Calculated properties

Within r2SCAN ΔSCF on r2SCAN+rVV10 geometries, an N atom (bonded to 2 C and Hf; one of 2 alike) of intact adsorbed HfCp(NMe2)3 on Ru(0001)-(2×2) with 0.25 ML of O in hcp sites (coverage 0.99 × 10¹⁴ cm⁻²) (remark: not checked against measurements) is found to have an initial-state part of the N 1s shift (relative to N bonded to 2 C and Hf in gaseous HfCp(NMe2)3, a mean over 3 such atoms, after adding the adsorbate-free surface's work function) of 1.55 eV.